Formula, Space group, System, Functional, Remark, Cleavage energy [J/m2]
6H-CdI2, P3m1, "sheet, 2 layers", PBE+D3(BJ), -, 0.23
MgSn₃O₄, "Amm2, no. 38", "isolated sheet, 1L nanosheet", PBEsol+D3, -, 0.63
MnReS₄, "P1̄, no. 2", "isolated sheet, 1L nanosheet", DFT-LDA, -, 0.31
orthorhombic GeS, Pnma, "sheet, 3 layers", rev-vdW-DF2, -, 0.52
Bi₂OS₂, "P4/nmm, no. 129", "isolated sheet, 2 monolayers", PET-OMat-S+D3(BJ) (machine-learned potential), -, 0.68
Sn2PtSSe5, Cm, "sheet, 2 layers", SevenNet-l3i5+D3(BJ) (machine-learned potential), -, 0.41
Ti2Te2P, R-3m, "sheet, 3 layers", optB88-vdW, -, 0.39
Ga2TeSe, P-3m1, "sheet, 3 layers", PET-MAD-S 1.6+D3(BJ) (machine-learned potential), -, 0.29
PbZnO₂, "P4mm, no. 99", "isolated sheet, 1L nanosheet", DFT-LDA, -, 0.46
HfPtS4, P2/m, "sheet, 1 layer", rev-vdW-DF2, doubtful: the cell's symmetry or starting geometry may have kept it from a lower structure, 0.34
alpha-GeSe, "Pnma, no. 62", "isolated sheet, 2 monolayers", DFT-LDA, -, 0.46
Bi₅SbSeTe₈, "Cm, no. 8", "isolated sheet, 2 monolayers", MACE-MPA-0+D3(BJ) (machine-learned potential), -, 0.47